Calculated properties

| Formula | Case | Method | Length of the shortest adsorbate-to-surface In-O bond [Å] | Shortest O-H···Cl hydrogen bond length, from surface H to acceptor Cl [Å] | Largest change in In-Cl bond length on adsorption [Å] |
|---|---|---|---|---|---|
| α-cristobalite SiO2(101) (4.9 single silanols per nm²) with adsorbed InCl3 | coverage 0.61 per nm², intact | r2SCAN+rVV10 | 2.21 | 2.25 | 0.050 |